[BLYP] trigonal SnP in P-3m1, (11-20) surface plane, 4.2 Å thick film (remark: doubtful: it includes the strain energy of another functional's geometry): surface energy per unit area = 0.29 J m-2
[r²SCAN+SOC] orthorhombic TiWAl4 in Amm2, (010) surface plane, 7.7 Å thick film (remark: doubtful: it includes the strain energy of another functional's geometry): surface energy per unit area = 1.89 J m-2
[GGA-PBEsol] orthorhombic YSc2N3 in Immm, (010) surface plane, 4.6 Å thick film: surface energy per unit area = 1.15 J m-2
[DFT-LDA] GeSe2 in I-42d, (110) surface, 15.0 Å film (remark: doubtful: it includes the strain energy of another functional's geometry): surface energy per unit area = 0.59 J m-2
[optB88-vdW] hexagonal LiZrTa in P63/mmc, (10-10) surface plane, 8.2 Å thick film (remark: doubtful: it includes the strain energy of another functional's geometry): surface energy per unit area = 1.53 J m-2
[MACE-MPA-0 (machine-learned potential)] hexagonal Ag3Cd in P63/mmc, (0001) surface plane, 9.5 Å thick film: surface energy per unit area = 0.65 J m-2
[r²SCAN] Ru2PtNi in P4mm, (110) surface, 7.6 Å film (remark: doubtful: it includes the strain energy of another functional's geometry): surface energy per unit area = 2.69 J m-2
[AM05] RbLaO2 in R-3m, (11-20) surface, 5.6 Å film: surface energy per unit area = 0.96 J m-2
[PET-OMat-S (machine-learned potential)] CsCl-type CoFe, (110) surface plane, 10.0 Å thick film: surface energy per unit area = 2.31 J m-2
[CHGNet 0.3.0 (machine-learned potential)] rhombohedral CoPd in R-3m, (11-20) surface plane, 6.7 Å thick film: surface energy per unit area = 1.28 J m-2
[GGA-PBEsol] rhombohedral AuInSn in R-3m, (10-11) surface plane, 8.0 Å thick film: surface energy per unit area = 0.67 J m-2
[PET-MAD-S 1.6 (machine-learned potential)] orthorhombic TaNb2C3 in Immm, (001) surface plane, 19.0 Å thick film: surface energy per unit area = 3.28 J m-2
[CHGNet 0.3.0 (machine-learned potential)] NiAs-type CrTe, (10-10) surface plane, 14.3 Å thick film: surface energy per unit area = 0.15 J m-2
[GGA-PBEsol] rock-salt RbH, (110) surface plane, 6.3 Å thick film: surface energy per unit area = 0.29 J m-2
[r²SCAN+D4] In3NP2 in P3m1, (11-20) surface, 3.9 Å film: surface energy per unit area = 0.58 J m-2
[GGA-PBE] rutile VO2 in P42/mnm, (001) surface plane, 7.1 Å thick film: surface energy per unit area = 1.23 J m-2
[GGA-PBEsol] YScInN3 in Imm2, (010) surface, 4.7 Å film (remark: doubtful: it includes the strain energy of another functional's geometry): surface energy per unit area = 1.10 J m-2
[PET-OMAD-S (machine-learned potential)] Na2S in Pnma, (010) surface, 10.8 Å film: surface energy per unit area = 0.47 J m-2
[DFT-LDA] rhombohedral ordered Sc0.75In0.25N in R-3m, (11-20) surface plane, 4.9 Å thick film (remark: doubtful: it includes the strain energy of another functional's geometry): surface energy per unit area = 3.00 J m-2
[WC] monoclinic Ga2O3, (100) surface plane, 17.9 Å thick film (remark: doubtful: it includes the strain energy of another functional's geometry): surface energy per unit area = 0.69 J m-2
[GGA-PBEsol] orthorhombic HfPtSi2 in Pmc21, (010) surface plane, 6.8 Å thick film: surface energy per unit area = 2.66 J m-2
[GGA-PBE] Cu2Sb in P4/nmm, (001) surface, 6.1 Å film: surface energy per unit area = 0.41 J m-2
[PET-OMat-S (machine-learned potential)] orthorhombic ordered W0.5Mo0.5Ge0.5Si1.5 in Amm2, (010) surface plane, 6.8 Å thick film: surface energy per unit area = 1.86 J m-2
[MACE-MPA-0 (machine-learned potential)] zinc-blende AlAs in F-43m, (110) surface, 16.1 Å film: surface energy per unit area = 0.65 J m-2